Computed values

With MACE-MPA-0 (machine-learned potential), we obtain for rhombohedral Fe₅CoNi in R3m a ΔHf of 0.09 eV atom⁻¹.
Calculations on tetragonal CsAgCdSe₂ in I4̄m2 with r2SCAN yield a ΔHf of -0.84 eV atom⁻¹.
With MACE-MPA-0+D3(BJ) (machine-learned potential), we obtain for orthorhombic LuTa₃O₉ in Pnma a ΔHf of -3.23 eV atom⁻¹.
With r2SCAN, we obtain for tetragonal Sr₂Ru₄CuSb₃ in P4̄m2 a ΔHf of -0.28 eV atom⁻¹.
With GAM, we obtain for kesterite Cu2CdSnSe4 in I-4 a ΔHf of -0.28 eV atom⁻¹.
Calculations on monoclinic Ca₂Sn₄BiSb₃ in Pm with HSE06 (remark: doubtful: it includes the strain energy of another functional's geometry) yield a ΔHf of -0.27 eV atom⁻¹.
With rVV10, we obtain for orthorhombic CaScIrPt in Amm2 (remark: doubtful: it includes the strain energy of another functional's geometry) a ΔHf of -0.70 eV atom⁻¹.
With PBEsol, we obtain for orthorhombic NbCo₂Al₆ in Fmmm a ΔHf of -0.26 eV atom⁻¹.